First-principles data

When CaIr2SiGe [I4mm] is calculated with DFT-HSE06, the E_f is -0.93 eV/atom.
When SrAl2SiSn [P3m1] is calculated with DFT-r2SCAN, the E_f is -0.31 eV/atom.
When cubic MgScIrRh [F-43m] is calculated with mBEEF, the E_f is -0.80 eV/atom.
When monoclinic ordered In0.75Ga0.25As0.25P0.25Sb0.5 [Cm] is calculated with PET-OMat-S+D3(BJ) (machine-learned potential), the E_f is -0.11 eV/atom.